DFT results

[PBEsol ΔSCF on r2SCAN+rVV10 geometries] pristine Ru(0001), surface Ru atom (bonded to 9 Ru, and to 2 C and N of the adsorbate; 0.1 Å below the adsorbate-free surface's top heavy atom) beside intact adsorbed benzotriazole, areal coverage of 0.99 per square nanometer (remark: its lab check passed, but had no case like this): Ru 3d5/2 XPS peak position on a Fermi-referenced binding-energy scale calibrated with one measured line = 279.66 eV, XPS chemical shift of Ru 3d5/2 from the substrate component = -0.33 eV